The recoil ejection of TiO from the surface of initially bare TiN(100), then modified (N replaced by O: 2.8 per nm²) (kick along the outward normal to the group TiO as a whole with ligands that it shared with its neighbours, which has 3 Ti-N, 1 Ti-O and 4 O-Ti bonds to the surface and whose Ti lies 0.22 Å below the highest atom, 0.71 nm² cell at 0 K, one trajectory after a recoil of 11.07 eV) was studied in r²SCAN molecular dynamics, where its kinetic energy of TiO along the surface normal at t = 9.24 fs equals 9.79 eV, its kinetic energy of TiO along the surface normal at t = 19.42 fs equals 7.94 eV, its kinetic energy of TiO along the surface normal at t = 30.68 fs equals 5.68 eV, its kinetic energy of TiO along the surface normal at t = 43.76 fs equals 3.78 eV, its kinetic energy of TiO along the surface normal at t = 59.07 fs equals 2.73 eV and its kinetic energy of TiO along the surface normal at t = 78.57 fs equals 1.77 eV.